DFT results

When Cr on In's site in ZnInAsSe [R3m] is calculated with r2SCAN+rVV10, against HSE06's band edges, the donor depth below E_c is 0.91 eV and the depth ΔE of the deepest defect level from the closer of E_c and E_v is 0.12 eV. When AlNbO4 [Pbcn] is calculated with G0W0 with the Bethe-Salpeter equation (from r2SCAN), the lowest direct excitonic transition energy from G₀W₀ and the Bethe–Salpeter equation is 4.17 eV and the computed exciton binding energy included in the optical gap is 0.55 eV. We ran r²SCAN on ThMn₃Al₂ [P6/mmm, no. 191] and found that its ΔE_f is -0.25 eV atom⁻¹. We ran HSE06 on MgTiN₂ [R3̄m, no. 166] and found that its computed direct band gap is 2.56 eV.